Simulation summary

Within HSE06, Cs3RbN6I2 (#75) is found to have an energy of mixing from Rb2N3I and Cs2N3I in the P4/mbm structure of 2.471 meV/atom.